First-principles data

With PBEsol, we obtain for Pt$_3$Ru$_2$Cr (No. 38) an electronic density of states near the Fermi level (within about 0.4 eV) of 1.066 states/eV per atom and an energy relative to the composition-weighted average of CrRu$_5$ and CrPt$_5$ in their P$\bar{6}$2m forms of -15.86 meV atom⁻¹. With MACE-MPA-0 (machine-learned potential), we obtain for CoNiCu (P4mm) a lowest ω$_{opt}$(Γ) (< 0 if imaginary) of 98.75 cm⁻¹. Calculations on Sn replacing Al (Sn$_\text{Al}$) (site 1 of 3) in Al$_5$W (No. 182) (1/30 substitution) with PET-OMat-S (machine-learned potential) yield a substitution energy of 1.4 eV. Calculations on the TaTiCN(11$\bar{2}$0) surface (No. 160) (thickness t = 4.6 Å) with r²SCAN yield a WF of 3.8 eV.